Formula	Space group	Method	Result
SrAg2GeS3Se	P2, monoclinic	DFT-HSE06	calculated band gap 1.3 eV
Pt2Cu3	I4/mmm, tetragonal	DFT (LDA)	energy of formation -0.1 eV/atom